Calculated properties

Q: What does r²SCAN give for vacancy-trapped helium in Ti [#194] (He next to 3 Ti)?
A: The d_min(He-Ti) is 1.98 angstrom and the distance from He to the nearest ideal Ti lattice site (vacant) is 0.92 angstrom.